Computed values

Li5NBr2 [Immm]; PBEsol+D3(BJ); formation energy -1.2 eV per atom
TaMnNi<sub>2</sub> [P4/mmm, no. 123]; r²SCAN (remark: without LO-TO splitting); top zone-centre optical mode 273 cm-1